formula, symmetry, system, experiment, method, remark, theoretical electronic band gap [eV]
Ti-Rh-Cu-Sn compound TiRhCuSn, "F-43m, no. 216", "(110) facet, 8.8 Å film", -, HISS+SOC, -, 0.00
In2TeSe, P2/m, -, -, DFT (LDA), doubtful: the gap is so narrow that the bands may be crossed or inverted, 0.04
RuNiLaBaO6, "I-4, no. 82", -, -, hybrid DFT (HSE06), -, 2.22
thallium copper zirconium sulfide (Tl2Cu2ZrS4), "C2/m, no. 12", -, -, r²SCAN+SOC, -, 0.56
CuSn2As3, Cc, "(010) surface, 6.2 Å film", -, DFT (PBEsol), -, 0.00
Ti-Mo compound Ti3Mo2, "R-3m, no. 166", "(0001) facet, 18.3 Å film", -, hybrid DFT (HSE06), -, 0.00
BaO3, Aea2, -, -, DFT (r2SCAN), -, 2.99
calcium nitride, "P-3m1, no. 164", -, "Ca3N2 (α, anti-bixbyite, Ia-3): band gap 1.55 eV", HSEsol, -, 2.69
Na3BrI2(001) surface, "Immm, no. 71", 13.3 Å film, -, DFT (PBEsol), -, 3.14
La-Au-Ag compound La2Au4Ag3, "Fmmm, no. 69", "(001) facet, 21.7 Å film", -, hybrid DFT (HSE06), -, 0.00
Mg-Y-Ag compound MgY2Ag, "P4/mmm, no. 123", "(110) facet, 13.0 Å film", -, HISS, -, 0.00
Ti2Pt3Cu3, R32, -, -, DFT (PBEsol), -, 0.00